First-principles data

Formula  System  Method  Remark  Result
gas-phase reaction Al(OMe)3 → AlH(OMe)2 + HCHO  -  r2SCAN-D4//PBE0-D3(BJ)  not checked against measurements; the saddle lies below the separated products  one-step activation enthalpy at 298 K 188.3 kJ/mol
gas-phase reaction SnEt4 + HF → SnEt3F + C2H6  -  CCSD(T)//PBE0-D3(BJ)  not checked against measurements; the barrier from the reactants' complex may be much higher  one-step enthalpic barrier at 298 K, measured from the isolated reactants 93.8 kJ/mol
gas-phase reaction Y(iBu)3 → YH(iBu)2 + Me2C=CH2  -  CCSD(T)//PBE0-D3(BJ)  not checked against measurements; the saddle lies below the separated products  one-step activation enthalpy at 298 K 64.3 kJ/mol
the gas-phase ligand exchange WOCl4 + Al(C2H5)3 → WO(C2H5)Cl3 + Al(C2H5)2Cl  -  PW6B95-D3(BJ)//ωB97X-D3(BJ)  not checked against measurements  enthalpy of the singlet transition state relative to the separated reactants at 298 K -31.1 kJ/mol
the gas-phase reaction Cd(OMe)2 → CdH(OMe) + HCHO  -  ωB97M(2)//PBE0-D3(BJ)  not checked against measurements  one-step activation enthalpy at 298 K 148.9 kJ/mol
the gas-phase ligand exchange TaF5 + SiH2I2 → TaF4I + SiH2FI  -  CCSD(T)//ωB97X-D3(BJ)  not checked against measurements; its basis overbinds saddles with such heavy atoms, so the barrier is probably too low  enthalpy of the singlet transition state relative to the separated reactants at 298 K 39.3 kJ/mol
gas-phase abstraction Ru(cymene)(tmm) + H → Ru(cyclo[C(CH(CH3)2)CHCHC(CH2)CHCH])(tmm) + H2  cymene: p-cymene, tmm: trimethylenemethane  ωB97M-V//ωB97X-D3(BJ)  this method missed its lab check on activation energies  ΔH‡(298 K) relative to separated reactants on the doublet surface 27.2 kJ/mol
gas-phase reaction RuO4 + SiF(OSiH3)3 → RuO3(OSi(OSiH3)3)F  second reactant: a molecular model of a fluoride; surface modeled: silica  PBE0-D3(BJ)//ωB97X-D3(BJ)  not checked against measurements; the saddle lies below the product; a lower saddle may exist  enthalpy of the singlet transition state relative to the separated reactants at 298 K 132.7 kJ/mol